DFT results

[DFT-PBEsol] lanthanum tantalate (LaTaO4) [I4_1/amd]: elastic constant C33 = 252.9 GPa, elastic constant C44 = 29.65 GPa, Poisson's ratio (Hill average) = 0.363, longitudinal speed of sound in a polycrystal = 5.040 km/s, transverse speed of sound in a polycrystal = 2.334 km/s, elastic Debye temperature = 308.9 K
[DFT (r2SCAN)] Sc2AlCo3 [R-3m], on the lattice of Sc2FeCo3: elastic constant C33 = 216.3 GPa, elastic constant C44 = 41.10 GPa, Poisson's ratio (Hill average) = 0.341, longitudinal speed of sound in a polycrystal = 6.191 km/s, transverse speed of sound in a polycrystal = 3.043 km/s, elastic Debye temperature = 423.1 K